r2SCAN+rVV10 run on a free-standing (-101) film of 8 cation layers cut from monoclinic (P21/c) HfO2, with 3 × (O replaced by 2 F) on each face per 35 Å² cell (remark: not checked against measurements) finished: ⟨q_Bader⟩ of cations in cation layer 1 (surface layer = 1, average of both faces) = 2.73 e, ⟨q_Bader⟩ of cations in cation layer 2 (surface layer = 1, average of both faces) = 2.69 e, ⟨q_Bader⟩ of cations in cation layer 3 (surface layer = 1, average of both faces) = 2.66 e, ⟨q_Bader⟩ of cations in cation layer 4 (surface layer = 1, average of both faces) = 2.65 e
DFT-r2SCAN run on amorphous phase of In-Ga-Zn-O with 1:1:4 cation stoichiometry, Zn atom (neighbours O at 1.91, 1.94, 1.97 and 2.08 Å; nearest metal Zn at 2.92 Å; 3.63 Å from the defect) at interstitial H (charge 0; as H on metal; nearest metals Zn at 1.8 Å, Zn at 1.9 Å, Zn at 2.9 Å, Zn at 2.9 Å and Ga at 3.2 Å) (remark: a learned potential made the glass; this form is never the stable one in HSE06) finished: spin-up minus spin-down s-electron count in the atomic PAW sphere = -0.001 electrons, p-projected spin density integrated over the atomic PAW sphere = 0.001 electrons, d-orbital spin population in the atom's PAW sphere = 0.009 electrons
DFT-r2SCAN run on amorphous In-Zn-O with In:Zn = 1:1, O atom (bonded to 4 Zn; 2.95 Å from the defect) at interstitial H (charge -1; as H on metal; nearest metals Zn at 1.7 Å, In at 1.8 Å, In at 3.1 Å, Zn at 3.1 Å and In at 3.3 Å) (remark: such values missed their lab check; a learned potential made the glass; usually not the lowest form at this charge; includes a lasting rearrangement of the glass) finished: NQCC C_Q for ¹⁷O = 1.86 MHz, asymmetry ηQ of the quadrupole coupling tensor = 0.15
rev-vdW-DF2//r2SCAN+rVV10 run on bare Ir(111), HfCl4 adsorbed, 1.02 nm² cell (remark: this method missed its lab check on desorption) finished: molecular ΔE_ads (negative for binding) = -1.74 eV